DFT results

Calculations on BaSiF6 (R-3m) with HSE06 yield a calculated smallest direct gap of 10.04 eV.